Simulation summary

DFT (LDA) run on monoclinic In2AlGaSe4 [Cm] finished: mean electron mass = 0.28 m_e
SevenNet-l3i5 (machine-learned potential) run on rhombohedral La2LuAlO6 [R-3] finished: energy of formation = -3.4 eV/atom
DFT-PBEsol run on rhombohedral SrAg2Cu [R3m] finished: energy of formation = -0.1 eV/atom
SevenNet-0 (machine-learned potential) run on HfCo5 [Cmmm] finished: shear modulus (Hill average) = 56.90 GPa, Young's modulus (Hill average) = 153.7 GPa, Poisson's ratio (Hill average) = 0.350, longitudinal speed of sound in a polycrystal = 4.788 km/s, transverse speed of sound in a polycrystal = 2.298 km/s, elastic Debye temperature = 334.6 K
DFT-PBEsol run on Sc2InAlN4 [P4mm] finished: volume = 11 Å³/atom
DFT-r2SCAN run on rhombohedral Zr2CO [R-3m] finished: density of states within about 0.2 eV of the Fermi level = 0.280 states/eV per atom, mean Fermi velocity = 6.672 10⁵ m/s, Drude plasma energy (mean over directions) = 5.824 eV, Drude plasma energy (in the basal plane) = 6.689 eV, Drude plasma energy (along c) = 3.504 eV, resistivity times mean free path, ρλ (mean over directions) = 12.39 10⁻¹⁶ Ω m²
DFT-PBEsol run on tetragonal LaSiAl3 [I4mm], using the LaGaAl3 cell parameters finished: density of states within about 0.2 eV of the Fermi level = 0.436 states/eV per atom, Drude plasma energy (mean over directions) = 4.620 eV, Drude plasma energy (in the basal plane) = 4.322 eV, Drude plasma energy (along c) = 5.166 eV, resistivity times mean free path, ρλ (mean over directions) = 14.61 10⁻¹⁶ Ω m², resistivity times mean free path, ρλ (in the basal plane) = 16.68 10⁻¹⁶ Ω m²
PET-OMat-S+D3(BJ) (machine-learned potential) run on rhombohedral MgHgZn3S5 [R3m] finished: shear modulus (Hill average) = 24.81 GPa, Young's modulus (Hill average) = 66.30 GPa, elastic constant C11 = 99.15 GPa, elastic constant C12 = 51.72 GPa, elastic constant C13 = 45.79 GPa, elastic constant C33 = 123.2 GPa
DFT-r2SCAN run on tetragonal HfPtAgCu [I-4m2] finished: density of states within about 0.2 eV of the Fermi level = 0.442 states/eV per atom, mean Fermi velocity = 3.395 10⁵ m/s, Drude plasma energy (mean over directions) = 3.354 eV, Drude plasma energy (in the basal plane) = 3.773 eV, Drude plasma energy (along c) = 2.296 eV, resistivity times mean free path, ρλ (mean over directions) = 20.43 10⁻¹⁶ Ω m²
SCAN run on AuNi3 [Pm-3m] finished: volume = 12 Å³/atom
RPA@PBEsol run on trigonal Pt2AgGa2 [P-3m1] (remark: doubtful: it includes the strain energy of another functional's geometry) finished: energy of formation = -0.4 eV/atom
DFT-PBEsol run on orthorhombic BiCuO4 [Cmmm], +1% (001) biaxial strain, out-of-plane dimension fixed finished: theoretical band gap = 0.0 eV
DFT-HSE06 run on tetragonal AgCuTlInS4 [I-4], using the AgCuTlInSe4 cell parameters finished: theoretical band gap = 0.4 eV
PBEsol+DMFT run on tetragonal MoRh2Cu [I4/mmm] finished: largest lasting moment of a d shell in the paramagnet = 0.122 μB, largest instantaneous moment of a d shell = 1.781 μB, mass enhancement of the quasiparticles = 1.146
DFT-r2SCAN run on monoclinic KNa5O2S [Cm] finished: static permittivity = 7
PET-OMat-S (machine-learned potential) run on rhombohedral Fe3Mo3Ge2 [R32] finished: shear modulus (Hill average) = 54.05 GPa, Young's modulus (Hill average) = 148.7 GPa, highest zone-centre vibration of the computed cell = 285.6 cm⁻¹, energy of mixing from Fe3Ge and Mo3Ge in the Pm-3n structure = 158.1 meV/atom, Poisson's ratio (Hill average) = 0.375, longitudinal speed of sound in a polycrystal = 5.417 km/s
MACE-MPA-0 (machine-learned potential) run on IrRhZnGa [F-43m], -1.5% biaxial strain in the (110) plane finished: lowest optical phonon at the zone centre (negative if imaginary) = 157.6 cm⁻¹
HSE06+D3 run on hexagonal PCl3 [P6_3], under 1 GPa pressure finished: theoretical smallest direct gap = 5.172 eV
MS-PBEl run on cubic V3Se [Pm-3n] finished: volume = 13 Å³/atom
r²SCAN+D3(BJ)-ATM run on tetragonal NaCl2 [I4/mmm] finished: volume = 27 Å³/atom
DFT-r2SCAN run on tetragonal Cr4Ru [I4/m], -1% (001) biaxial strain finished: density of states within about 0.2 eV of the Fermi level = 1.055 states/eV per atom, energy relative to the unstrained cell = 3.959 meV/atom, mean in-plane stress, positive in tension = -5.517 GPa
r²SCAN+rVV10 run on monoclinic Hf2CrMn2Fe [C2/m] (remark: doubtful) finished: density of states within about 0.2 eV of the Fermi level = 0.609 states/eV per atom, spin polarisation near the Fermi level = 34.01 %, largest spin moment on one atom = 2.805 μB
DFT-PBEsol run on triclinic Al2Si2S3O3 [P1] finished: static permittivity = 11
DFT-r2SCAN run on trigonal In6N4PAs [P3m1] finished: density = 6.228 g/cm³, mean distance to the nearest neighbour = 2.248 Å, lattice constant a = 3.751 Å, lattice constant c = 18.62 Å
DFT-PBEsol run on hexagonal Ti3Co2Ir3 [P-62m] (remark: without LO-TO splitting) finished: top optical phonon = 284 cm-1
DFT-r2SCAN run on rhombohedral Be2Mg2Se3Te [R3m], uniaxial [1-100] strain of +2% finished: lowest optical phonon at the zone centre (negative if imaginary) = 29.16 cm⁻¹, mean electronic relative permittivity = 5.222, long-wavelength refractive index (mean over directions) = 2.285
DFT-PBEsol run on SrNiTeO6 [P312] finished: volume = 13 Å³/atom
DFT-PBEsol run on tetragonal Ti4WGa3 [P4/mmm] finished: energy of formation = -0.4 eV/atom
DFT-r2SCAN run on cubic YSc3P4 [Pm-3m] finished: bulk modulus = 98 GPa
r²SCAN+D3(BJ) run on pyrite-type GeN2, +0.5% (001) biaxial strain (remark: without LO-TO splitting) finished: top optical phonon = 986 cm-1
optB88-vdW run on tetragonal Ca2La2Ru [P4/mmm] finished: density of states within about 0.4 eV of the Fermi level = 0.939 states/eV per atom
SCAN+rVV10 run on Sr4PbTe5 [I4/mmm] (remark: doubtful: it includes the strain energy of another functional's geometry) finished: energy of formation = -1.6 eV/atom